Compound	Symmetry	Case	Method	Result
ZrCoSn	P-62m, hexagonal	ISPIN = 1	r2SCAN	ρ 8.55 g/cm^3; atomization energy per atom 4.97 eV per atom; DOS at EF 0.272 per eV per atom
Re5Os2B4	R-3m	-	r2SCAN	bulk elastic modulus 363 GPa